According to HSE06 with spin–orbit coupling, Zn0.375Cd0.625Se/Zn0.25Cd0.4375Mg0.3125S0.6875Se0.125Te0.1875 on InP(001) has a conduction band offset (second layer relative to the first layer) of 0.368 eV, a valence band offset (first layer relative to the second layer) of 0.116 eV, a computed bandgap of the first layer of 1.62 eV and a computed bandgap of the second layer of 2.10 eV.
According to r2SCAN+rVV10 with HSE06 band edges, a vertical Bi2Te3/ZrNCl heterostructure of monolayers (remark: this method failed a lab check: barrier for holes) has a valence band offset (bottom layer relative to the top layer) of -1.80 eV.
At the r2SCAN+rVV10 level, I4/mmm Hf3Te2(001) on Fdd2 Sr3As4(110) (remark: this method failed a lab check: work of separation) shows a work of separation of 0.372 J/m².
At the r2SCAN+rVV10 with HSE06 band edges level, Fm-3m CaSe(100) on P-4m2 AlInAs2(001) [zincblende (100)] shows a valence band offset (film relative to the substrate) of -1.22 eV and a conduction band offset (film relative to the substrate) of 0.232 eV.